Calculated properties

Crystal  Space group  Case  Functional  Remark  Result
VMn5Co4  P4/mmm  -  PET-OMat-S (machine-learned potential)  -  volume per atom 11.8 Å3/atom
L12 AlFe3  Pm-3m  -  r2SCAN meta-GGA  without LO-TO splitting  highest optical phonon frequency at Γ 368 1/cm
FeCoPtNi  Pmmm  at 4.5 GPa  WC  -  density of states N(E) averaged over approximately EF ± 0.2 eV 0.697 states/eV per atom; spin polarization near the Fermi level -47.58 %; largest on-site spin moment 2.824 μB
ZrCl4  P2/c  -  DFT-LDA  -  conduction-band effective mass 2.07 m_0
GeZrO4  Pmmn  -  WC  -  conduction-band effective mass 0.29 m_0
SrSnO3  Pm-3m  lattice parameters set to SrTiO3 values  PET-OMAD-S (machine-learned potential)  -  polycrystalline longitudinal sound velocity 7.815 km/s; transverse elastic wave velocity in the polycrystal 4.210 km/s; elastic-constant Debye temperature TD 615.1 K
VSnS4  P3m1  (0001) plane strained biaxially by -1.5%  DFT-LDA  -  largest on-site spin moment 1.092 μB
cubic K2MnF6  -  -  DFT (PBEsol)  -  volume per atom 15.0 Å3/atom
beta-quartz SiO2  -  [1-100] axis strained uniaxially by -0.75%  r2SCAN meta-GGA  -  strain energy per atom 0.373 meV/atom; uniaxial normal stress (compression negative) -0.993 GPa
SiGe  Pmm2  +1.6% biaxial strain in the (001) plane  DFT (PBE)  -  frequency of the lowest Γ-point optical mode (negative values denote imaginary frequencies) 93.49 1/cm
ZnCu2  I4/mmm  (001) plane strained biaxially by +2%  DFT (PBE)  -  strain perpendicular to the (001) plane -3.744 %
ordered Cd0.5Hg0.5Se  P-4m2  ε_biax = +1% in the (001) plane, all other strains zero  Stillinger-Weber (force field)  -  strain energy per atom 2.019 meV/atom; average in-plane stress (tensile positive) 1.139 GPa